Simulation summary

According to DFT-PBEsol, GeSi [R3̄m] (-1% biaxial strain in the (11-20) plane) has a lattice constant c of 18.99 Å, a crystal density of 3.992 g/cm3, a mean NN distance of 2.356 Å, a shortest Si nearest-neighbour distance of 2.330 Å, a largest Si–ligand distance in the first coordination shell of 2.392 Å and a strain perpendicular to the (112̄0) plane of 0.504 %. At the DFT (r2SCAN) level, In₂N₈Sc₅Y [R3m] (+4.5% uniaxial strain along [11-20]) shows a lattice constant c of 62.69 Å, a crystal density of 5.481 g/cm3, a mean NN distance of 2.245 Å, a shortest Y nearest-neighbour distance of 2.339 Å, a largest Y–ligand distance in the first coordination shell of 2.403 Å and a mean transverse normal strain of -0.880 %. According to DFT-PBEsol, AlInPSb [P4̄m2] (-2% uniaxial strain along [100]) has a lattice constant c of 12.14 Å, a crystal density of 4.564 g/cm3, a mean NN distance of 2.531 Å, a shortest Al nearest-neighbour distance of 2.438 Å, a largest Al–ligand distance in the first coordination shell of 2.630 Å and a mean transverse normal strain of 0.569 %. When unstrained N4Si3 (β, P63/m) is measured, a = 7.59, c = 2.92 Å (powder, X-ray and electron diffraction) and the density is 3.19 g/cm³ (x-ray diffraction). At the DFT-PBEsol level, beta-N₄Si₃ [P6₃/m] (-2.4% biaxial strain in the (10-10) plane) shows a lattice constant c of 2.841 Å, a crystal density of 3.279 g/cm3, a mean NN distance of 1.717 Å, a shortest Si nearest-neighbour distance of 1.713 Å, a largest Si–ligand distance in the first coordination shell of 1.739 Å and a strain perpendicular to the (101̄0) plane of 1.782 %.